intermediate of the gas-phase silylation Ir(acac)(CO)2 + SiH4 → Ir(SiH3)(CO)2 + Hacac, singlet, whose only reacting bonds are the old Ir-O and the new Ir-Si; Hacac: acetylacetone (enol), acac: acetylacetonate; PBE0-D3(BJ)//ωB97X-D3(BJ) (remark: not checked against measurements); enthalpy at 298 K relative to the separated reactants: -29.5 kJ/mol
the product complex of the gas-phase ligand exchange TiBr4 + AlCl3 → TiBr3Cl + AlBrCl2, singlet; ωB97M-V//ωB97X-D3(BJ) (remark: not checked against measurements); enthalpy at 298 K relative to the separated reactants: -51.0 kJ/mol
reactant complex of the gas-phase reaction Si(CH3)3(N(CH3)2) + Si(OH)(OSiH3)3 → Si(CH3)3(OSi(OSiH3)3) + HN(CH3)2, singlet; second reactant: a molecular model of a lone silanol; surface modeled: silica; r2SCAN-D4//ωB97X-D3(BJ) (remark: not checked against measurements); enthalpy at 298 K relative to the separated reactants: -53.9 kJ/mol
pre-reaction complex of the gas-phase protolysis ZrCl4 + HCOOH → Zr(HCOO)Cl3 + HCl, 2S+1 = 1; PW6B95-D3(BJ)//ωB97X-D3(BJ) (remark: not checked against measurements); enthalpy at 298 K relative to the separated reactants: -68.2 kJ/mol
gas-phase association complex of MoCl5 and Si(OH)(OSiH3)3 preceding formation of Mo(OSi(OSiH3)3)Cl4 with loss of HCl, doublet; second reactant: a molecular model of a lone silanol; surface modeled: silica; ωB97M-V//ωB97X-D3(BJ) (remark: not checked against measurements); enthalpy at 298 K relative to the separated reactants: -72.0 kJ/mol
the reactant complex of the gas-phase reaction SiCl(CH3)3 + Si(OOH)(OSiH3)3 → Si(CH3)3(OOSi(OSiH3)3) + HCl, singlet; second reactant: a molecular model of a hydroperoxide; surface modeled: silica; ωB97M-V//ωB97X-D3(BJ) (remark: not checked against measurements); enthalpy at 298 K relative to the separated reactants: -29.7 kJ/mol
reactant complex of the gas-phase abstraction Ru(CH3)Cp(CO)2 + OH → Ru(CH2)Cp(CO)2 + H2O, 2S+1 = 2; r2SCAN-D4//ωB97X-D3(BJ) (remark: not checked against measurements); enthalpy at 298 K relative to the separated reactants: -16.6 kJ/mol
product complex of the gas-phase reaction Hf(CH3O)(MeCp)2(CH3) + cyclo[NHSiH2NHSiH2] → Hf(cyclo[NSiH2NHSiH2])(MeCp)2(CH3) + CH3OH, singlet; second reactant: a molecular model of a silazane ring of two Si; surface modeled: silicon nitride; r2SCAN-D4//ωB97X-D3(BJ) (remark: not checked against measurements; a structure keeps a stray imaginary mode); enthalpy at 298 K relative to the separated reactants: 7.4 kJ/mol
reactant complex (RC) for Si(CH3)3(OCH3) + Si(OH)(CH3)(OSiH3)2 → Si(CH3)(OSiH3)2(OSi(CH3)3) + CH3OH (gas phase), singlet; second reactant: a molecular model of a silanol beside a methyl; surface modeled: a low-k organosilicate; PBE0-D3(BJ)//ωB97X-D3(BJ) (remark: not checked against measurements); enthalpy at 298 K relative to the separated reactants: -41.5 kJ/mol
the product complex of the gas-phase silylation TiCpCl3 + SiH4 → Ti(SiH3)Cl3 + CpH, singlet; PW6B95-D3(BJ)//ωB97X-D3(BJ) (remark: not checked against measurements); enthalpy at 298 K relative to the separated reactants: 160.9 kJ/mol
prereactive complex for MoO2Br2(g) + Si(CH3)(OSiH3)3(g) → MoO(OSi(OSiH3)3)(CH3)Br2(g), singlet; second reactant: a molecular model of a methyl; surface modeled: a low-k organosilicate; PW6B95-D3(BJ)//ωB97X-D3(BJ) (remark: not checked against measurements); enthalpy at 298 K relative to the separated reactants: -37.0 kJ/mol
an intermediate of the gas-phase ligand exchange Nb(CH3O)5 + SiH2Cl2 → Nb(CH3O)4Cl + SiH2ClOCH3, singlet, with both the old and the new bonds; ωB97M-V//ωB97X-D3(BJ) (remark: not checked against measurements); enthalpy at 298 K relative to the separated reactants: -42.0 kJ/mol